Simulation summary

## TiN(111) with a full NH adlayer extending the nitrogen sublattice, F atom (bonded to Hf; accepting an H bond from N; one of 4 alike) of intact adsorbed HfF4, at a coverage of 1.08/nm²
r²SCAN ΔSCF on r²SCAN+rVV10 geometries results
remark: not checked against measurements; an idealized termination
F 1s BE shift (after adding the work function of the surface without adsorbates, reference: F attached to Hf in HfF4 vapor): -6.43 eV
F 1s BE shift, initial-state part (adsorbate-free surface WF added, reference: F bonded to Hf in gas-phase HfF4): -4.35 eV
electronic relaxation part of the work-function-corrected fluorine 1s XPS shift vs. F attached to Hf in HfF4 vapour (Φ of the adsorbate-free surface added): -2.08 eV

## 4H-carborundum [P6_3mc], F_i-Sc_Si pair, 4H polytype, charge -2, on the Si site with 4 C at 1.88 to 1.89 Å, atom: F with 3 Si at 1.90 to 2.06 Å, 1 Sc at 2.21 Å and 6 C at 2.25 to 2.42 Å, part of the defect
PBEsol ΔSCF on r²SCAN geometries results
remark: such values missed their lab check, which had only other elements
F 1s core-level shift with respect to F_C in the +1 charge state: -3.03 eV

## bare cubic TaN(100), distorted, F atom (bonded to Si) of intact adsorbed SiF4, coverage 0.65 per nm²
PBEsol ΔSCF on r²SCAN+rVV10 geometries results
remark: not checked against measurements; the thin slab distorts; the surface is metastable, as it has a lower form; partly dissociated, with a bond stretched by over 18%; the slab is probably too thin, so it may be 0.4 eV off
F 1s BE shift (after adding the work function of the surface without adsorbates, reference: F attached to Si in SiF4 vapor): -5.05 eV

## (101) face of alpha-cristobalite SiO2 carrying 4.9 hydroxyls per square nanometre as single silanols, F atom (in a molecule with no bond to the surface; bonded to Br; accepting 2 H bonds from O; one of 2 alike) of intact adsorbed BrF3, at a coverage of 0.61/nm²
r²SCAN ΔSCF on r²SCAN+rVV10 geometries results
remark: not checked against measurements
F 1s core-level shift vs. gas-phase BrF3 (F bonded to Br, F–Br bond length 1.83 Å): -1.20 eV
initial-state part of the F 1s shift (relative to F bonded to Br in gaseous BrF3, F-Br 1.83 Å): -0.18 eV
final-state (screening) part of the F 1s shift (relative to F bonded to Br in gaseous BrF3, F-Br 1.83 Å): -1.02 eV

## Ru(0001) with 1 ML of H in fcc sites, F atom (bonded to Si; one of 2 alike) of intact adsorbed SiF2, at a coverage of 0.99/nm²
r²SCAN ΔSCF on r²SCAN+rVV10 geometries results
remark: not checked against measurements; a bond of the surface opens
F 1s BE shift (after adding the work function of the surface without adsorbates, reference: F attached to Si in SiF2 vapor): -2.66 eV
F 1s BE shift, initial-state part (adsorbate-free surface WF added, reference: F bonded to Si in gas-phase SiF2): -0.32 eV
electronic relaxation part of the work-function-corrected fluorine 1s XPS shift vs. F attached to Si in SiF2 vapour (Φ of the adsorbate-free surface added): -2.34 eV

## bare, unpassivated (101) surface of the anatase polymorph of TiO2, F atom (in C4F6; bonded to C; F-C 1.30 Å) of reacted hexafluorobutadiene (rearranged), at a coverage of 0.86/nm²
r²SCAN ΔSCF on r²SCAN+rVV10 geometries results
remark: not checked against measurements; other products may be lower
F 1s core-level shift vs. gas-phase C4F6 (F bonded to C, F–C bond length 1.35 Å): 0.67 eV
initial-state part of the F 1s shift (relative to F bonded to C in gaseous C4F6, F-C 1.35 Å): 1.59 eV
final-state (screening) part of the F 1s shift (relative to F bonded to C in gaseous C4F6, F-C 1.35 Å): -0.92 eV

## clean rutile SnO2(110), F atom (in F5Mo; bonded to Mo; F-Mo 1.82 Å; one of 3 alike) of reacted MoF6 (split into F5Mo (on O and Sn) and F (on Sn)), at a coverage of 0.78/nm²
r²SCAN ΔSCF on r²SCAN+rVV10 geometries results
remark: not checked against measurements; other products may be lower; less sure, as electrons probably drifted into a level that the hole pulls down
F 1s XPS chemical shift referenced to the F atom bonded to Mo in the free MoF6 molecule: -1.21 eV
F 1s BE shift due to final-state effects, referenced to F bound to Mo in MoF6 vapor: -1.64 eV

## HfSiO4 [I41/amd], F on O's site next to a vacancy of Si, charge -3, atom: F with 2 Hf at 2.02 to 2.21 Å and 2 O at 2.38 to 2.58 Å, part of the defect
PBEsol ΔSCF on r²SCAN geometries results
remark: such values missed their lab check, which had only other elements
F 1s core-level shift with respect to F_O in the +1 charge state: -4.25 eV